1. monoclinic gallia, Ga-Ca pair (Gaᵢ–Ca_Ga), charge +2, on the Ga site with 4 O at 1.84 to 1.87 Å and the Ga site with 6 O at 1.94 to 2.07 Å, atom: Ca with 7 O at 2.05 to 2.59 Å, part of the defect: r²SCAN ΔSCF (remark: such values missed their lab check, which had only other elements) Ca 2p core-level binding energy shift relative to substitutional Ca on the Ga site in charge state -1 1.56 eV, Ca 2p initial-state CLS vs. Ca_Ga (q = -1) 1.73 eV, final-state contribution to the Ca 2p core-level shift relative to Ca on the Ga site in charge state -1 -0.17 eV
2. monoclinic hafnium dioxide, Ta-La pair (Ta_Hf–La_Hf), in its lowest form at each charge: DD-r²SCAN (remark: the supercell may bias an open shell's anisotropy; not checked against measurements) lowest principal value of the elastic dipole tensor for q = -1, EF = E_VBM (positive = expansive) 11.8 eV, middle of the three eigenvalues of the elastic dipole P, charge state q = -1, Fermi level pinned at the VBM, P > 0 for expansion 17.3 eV, largest principal value of the elastic dipole tensor in charge state -1 with the Fermi level at the VBM (positive for lattice expansion) 22.7 eV
3. bare W(110) slab, I atom (bonded to 3 W of the surface) of reacted TiI4 (split into I3Ti (on W) and I (on W)), coverage 0.88 per nm²: RPBE ΔSCF on r²SCAN+rVV10 geometries (remark: not checked against measurements; other products may be lower) core-level I 3d5/2 binding-energy shift (relative to I bonded to Ti in gaseous titanium tetraiodide, after adding the adsorbate-free surface's work function) -0.93 eV
4. 4H-silicon carbide, N-Mg pair (N_C–Mg_Si), 4H polytype, charge 0, spin 1/2, on the hexagonal site of C and the quasi-cubic site of Si, about C1 symmetry: DFT-HSE06 combined contribution of all carbon atoms to the net spin magnetisation 0.91 electrons, combined contribution of all magnesium atoms to the net spin magnetisation 0.05 electrons, combined contribution of all nitrogen atoms to the net spin magnetisation 0.01 electrons, combined contribution of all silicon atoms to the net spin magnetisation 0.03 electrons
5. amorphous Zr₄₁Si₁₁N₄₈ with one added Pd atom, relaxed from the largest voids, mean over sites: DFT-r2SCAN (remark: this method missed its lab check; a learned potential made the glass; some hops end in hardly any well; some hops don't start from their lowest state; single hops understate the barrier to diffusion) smallest single-jump activation barrier 1.30 eV, transition-state solution energy for the easiest hop, relative to bulk palladium 1.11 eV
6. amorphous phase of La₂Si₂O₇, reaction Si-O + H2S → Si-SH + H-O of one molecule with one Si-O bond, at one 1.66 Å bond picked as typical, with the attacked Si bonded to 4 O, and the leaving O to 2 Si at an angle of 118° to the bond: rev-vdW-DF2 on r²SCAN+rVV10 geometries (remark: barely checked against measurements; a learned potential made the glass; other bonds change too; probably about 0.2 eV too low, to judge by coupled cluster on molecules; the search is unsure in glasses with a metal; the highest of 2 saddles; a higher saddle may lie on the way) transition state energy ETS (referenced to the free gas and pristine glass) 2.41 eV
7. amorphous SiO₂ with 4.1 OH/nm², reaction O-H* + O-VCl3* → (O)2VCl2* + HCl (later ligand exchange; following O-H* + VCl4 → O-VCl3* + HCl; the grafted V is bonded to one O and one OH of the surface), 1.45 nm² cell: transition-state theory on r²SCAN+rVV10 (remark: this method missed its lab check on barriers; one patch of a glass that a learned potential made) base-10 logarithm of the barrier-crossing rate constant in s⁻¹ at 100 °C 2.6, base-10 logarithm of the barrier-crossing rate constant in s⁻¹ at 200 °C 4.7, base-10 logarithm of the barrier-crossing rate constant in s⁻¹ at 300 °C 6.1, base-10 logarithm of the barrier-crossing rate constant in s⁻¹ at 400 °C 7.1
8. alpha-quartz GeO2 (space group P3121), Y on Ge's site next to interstitial H, charge +1, spin 1/2, about C1 symmetry, nucleus: Y with 7 O at 2.01 to 3.03 Å, part of the defect, 3.03 Å from the atom with the most spin: PBEsol on HSE06 geometries (remark: a lower, rearranged state exists; the isotropic part lacks core polarization) ⁸⁹Y isotropic hyperfine coupling constant 1.68 MHz, ⁸⁹Y dipolar hyperfine coupling constant T (A∥ = A_iso + 2T) -0.04 MHz
9. adsorbed NF₃ on clean GaN(101̄0), coverage 1.01 per nm², intact: rev-vdW-DF2//r²SCAN+rVV10 (remark: not checked against measurements; at best metastable, as a reacted form is lower in r2SCAN+rVV10) adsorption energy, negative when adsorption is favourable -0.26 eV
10. amorphous In-Zn mixed oxide with a molar In-to-Zn ratio of 1:2, O atom (neighbours Zn at 1.95 Å (which has 4 O), Zn at 1.99 Å (4 O), Zn at 2.06 Å (4 O), In at 2.22 Å (4 O); 2.88 Å from the defect) at an O vacancy with one H 3.9 Å away (charge 0; as H on metal; the missing O was bonded to 1 In and 3 Zn; the metals nearest to the vacant site are In at 1.9 Å, Zn at 1.9 Å, In at 2.4 Å, In at 2.6 Å and Zn at 3.2 Å): LAK on r²SCAN geometries (remark: a learned potential made the glass; it may ionize in a larger cell; this form is never the stable one in HSE06) s-projected atomic spin population (PAW sphere) 0.005 electrons, p spin population ρp inside the atom's PAW sphere 0.051 electrons
11. hydrolytic cleavage of the Si–O bond in aqueous Si(OH)F₂-OH, 3 further explicit waters, in pure water, associative path: ωB97M-V/SMD//B3LYP-D4 (remark: this method missed its lab check; the vibrations don't confirm a saddle) electronic energy of the Si–O bond-forming first transition state with respect to the separated reactants -29.2 kJ mol⁻¹, relative electronic energy of TS4 (Si–O bond breaking, separated reactants set to zero) -28.8 kJ mol⁻¹
12. N dangling bond (backed by two Si) near the interface of Si3N4 on GaN(1-100), 3.4 Å into the amorphous Si3N4 from interface 2: DFT-r2SCAN (remark: one site in one model; the same calculation in HSE06 missed its lab check) spacing of the (q/q−1) and (q+1/q) charge transition levels, U_eff = ε(q/q−1) − ε(q+1/q), at q = 0 0.48 eV